O vacancy defect near the interface of an amorphous SiO$_{2}$ film with a β-Ga$_{2}$O$_{3}$(-201) substrate, 1.7 Å from interface 2 on the β-Ga$_{2}$O$_{3}$ side, 3-fold Ga-coordinated site | HSE06 (remark: one site in one model; shallow levels aren't counted; a nearby site is lower; a lower state of another sort isn't counted) | preferred charge state for Fermi level at VBM (β-Ga$_{2}$O$_{3}$): 2 e | thermodynamically stable charge state with Fermi level at the conduction band edge of β-Ga$_{2}$O$_{3}$: 0.00 e